* LaBiO$_{2}$Te (space group P4/nmm): r²SCAN, of the electrons alone, at long wavelengths birefringence 0.491, optical refractive index 3.057